Calculations on a Ga atom (bonded to 4 O; 3.04 Å from the defect) at interstitial H (charge -1; as H on metal; nearest metals Zn at 1.7 Å, In at 1.9 Å, Zn at 2.6 Å, Ga at 2.8 Å and Ga at 3.0 Å) in a-InGaZnO4 (cooling rate 270 K/ps) with HSE06 on r2SCAN geometries (remark: such values missed their lab check; a learned potential made the glass; usually not the lowest form at this charge) yield a nuclear quadrupole coupling constant C_Q of ⁷¹Ga of 13.7 MHz.